Simulation summary

compound  symmetry  case  functional  remark  result
Fe$_{7}$B$_{2}$  Cmmm, no. 65  -  r2SCAN  -  heat of formation -0.15 eV/atom
Cs7SiAs7SeS14  P1  -  r2SCAN+rVV10  -  modulus of elasticity in shear 6 GPa; tensile modulus 16 GPa
SrCaBiTaO$_{6}$  R3, no. 146  (0001)-oriented surface  r2SCAN  may be polar  surface formation energy 0.97 J/m²
Ru$_{2}$IrPt$_{2}$Au$_{2}$  Pnma, no. 62  -  r2SCAN  -  ρ$_{calc}$ 18.34 g/cm³; energy above the lowest-energy combination of other phases 42 meV atom⁻¹; cohesive energy E$_{c}$ 5.41 eV/atom; total density of states (TDOS) at E$_{F}$ 0.62 per eV per atom
Sc$_{3}$NbCN$_{3}$  I$\bar{4}$3m, no. 217  -  r2SCAN  -  heat of formation -1.75 eV/atom
PdCu$_{2}$Be$_{6}$  Imma, no. 74  -  r2SCAN+rVV10  -  magnetic moment 0.00 μB/atom
Ti$_{2}$BC  C2/m, no. 12  -  r2SCAN  -  compression modulus 208 GPa
NaDyTe$_{2}$  R$\bar{3}$m, no. 166  -  HSE06  4f levels left out  computed E$_{g}$ (direct) 2.98 eV; computed fundamental gap including spin–orbit effects 1.46 eV
Ba2SiO4  P63  -  r2SCAN  -  magnetic moment 0.00 μB/atom
NaC$_{7}$Bi$_{3}$  P6/m, no. 175  -  r2SCAN+rVV10  -  ρ$_{calc}$ 6.45 g/cm³; energy above the lowest-energy combination of other phases 53 meV atom⁻¹; cohesive energy E$_{c}$ 5.72 eV/atom; total density of states (TDOS) at E$_{F}$ 0.15 per eV per atom
Ca2PdC6  R-3m  -  r2SCAN  -  modulus of elasticity in shear 71 GPa; tensile modulus 175 GPa
Y$_{4}$Ga$_{2}$O$_{9}$  P2$_{1}$/c, no. 14  -  r2SCAN+rVV10  -  modulus of elasticity in shear 63 GPa; tensile modulus 163 GPa
Re7CN2  P63/mmc  -  r2SCAN  -  compression modulus 415 GPa
CaZr$_{35}$  P$\bar{6}$m2, no. 187  dilute Ca dopant  r2SCAN  -  dopant solution energy 1.09 eV; dissolution energy per dopant atom at saturation 1.09 eV; solute misfit volume ΔV 6.8 Å³; binding energy E$_{bind}$ between a dopant atom and a vacancy 0.24 eV
YCoNi$_{3}$B  P6/mmm, no. 191  pair: Co Ni  a learned potential  -  lowest two-atom swap energy from a machine-learned potential (MLIP-relaxed cells, no DFT relaxation) -0.23 eV; energy above the parent crystal of the most favorable other chemical ordering, from a machine-learning interatomic potential in cells optimized by it and not by DFT (smallest cells, or any if clearly below the parent) -34 meV atom⁻¹
Hf$_{5}$Ti$_{2}$N$_{8}$  Cmmm, no. 65  He interstitial defect  r2SCAN  -  binding energy of an extra helium atom to the host lattice -0.79 eV; relaxation volume of one He interstitial 1.8 Å³; change in the cell's net magnetic moment due to a single helium interstitial 0.00 μ_B
Ti$_{15}$SiO$_{32}$  I$\bar{4}$m2, no. 119  -  r2SCAN+U  -  mean atomic volume 11.3 Å³/atom
Li2HfCl6  R-3  -  the RPA on parting layers (on PBEsol's orbitals, with r2SCAN+D4's spacing and relaxation)  -  E$_{exf}$ (RPA) 9.1 meV/Å^2
CaMgW2O8  C2/m  -  HSE06  -  heat of formation -2.50 eV/atom
Na$_{2}$ZnH$_{2}$Te  Pmmn, no. 59  -  an optimally tuned hybrid with spin-orbit coupling  -  computed band-gap energy 3.93 eV
Ge11Ir5O32  Pmm2  -  r2SCAN  -  largest atomic magnetic moment 0.32 μ_B; saturation magnetic polarisation J$_{s}$ 0.01 T; magnitude of the spin polarization at the Fermi level 7 %
Pb2Ta2O7  Cmc21  (010) surface  r2SCAN+rVV10  -  surface formation energy 0.67 J/m²
K$_{2}$ScSbSe$_{4}$  R$\bar{3}$m, no. 166  -  HSE06  -  computed E$_{g}$ (direct) 2.04 eV
Cd$_{2}$AlTaO$_{6}$  R3, no. 146  -  r2SCAN  -  heat of formation -2.43 eV/atom